Computed values

Task: estimate the HSEsol result for HgBrF in Pnma.
Answer: formation energy -1.03 eV per atom

Q: What does r2SCAN+U give for ZnFe2TcO6 (zinc iron technetium oxide) in R3?
A: The formation energy is -1.69 eV per atom.